Cr₃Te₄ [R3̄, No. 148]; DFT-LDA; computed E_gap 0.00 eV
Ti2CrN3 [I4/mmm], -1.5% biaxial strain in the (001) plane; LAK; magnetization M 0.33 μB per atom
TaVGe [Imma], -0.8% uniaxial strain along [100]; r2SCAN meta-GGA; V/N 14.9 Å³/atom
Pb₅Bi₂OSe [P4/mmm, No. 123]; SG4; bulk modulus 52 GPa
Y4CGa2 [I4/mmm]; HSE06 hybrid DFT; enthalpy of formation -0.57 eV per atom
NiAgBr₆ [C2/m, No. 12]; r²SCAN+D3(BJ); volumetric mass density 4.858 g/cc; mean nearest-neighbour distance 2.433 Å; lattice parameter along the a axis 6.507 Å; lattice parameter b 10.76 Å; c-axis length 6.618 Å; angle between the a and c axes of the conventional cell 107.6 degrees
La₄Zn₄Mg₃In [Pm, No. 6]; HSE06 hybrid DFT; electronic density of states near the Fermi level (within about 0.4 eV) 0.646 states/eV per atom
HfNi₅ [Cmmm, No. 65]; r²SCAN+rVV10; electronic density of states near the Fermi level (within about 0.2 eV) 1.008 states/eV per atom